First-principles data

| Compound | Symmetry | Functional | Volume [Å³/atom] |
|---|---|---|---|
| Al2Ir2LaOs | Cmmm | r2SCAN meta-GGA | 17.6 |
| CaH2Pd2 | Immm | r2SCAN meta-GGA | 12.7 |
| Li2PdI6 | C2/m | r²SCAN+rVV10 | 34.3 |
| LiScSe2 | Fd-3m | r²SCAN+rVV10 | 20.3 |
| LiAuIn4 | P4/nbm | r2SCAN meta-GGA | 21.6 |
| CsH5HfO5 | P-1 | r2SCAN meta-GGA | 12.0 |
| AcNi2 | Fd-3m | r2SCAN meta-GGA | 17.8 |
| IPd4Zn3 | I4/mmm | r²SCAN+rVV10 | 17.2 |
| AcBr2La | P-3m1 | r²SCAN+rVV10 | 30.1 |
| Ti5Pb3O | P63/mcm | r2SCAN meta-GGA | 17.5 |
| gold dioxide | P42/mnm | r2SCAN meta-GGA | 11.8 |
| LiNb2S4 | R-3m | r²SCAN+rVV10 | 17.4 |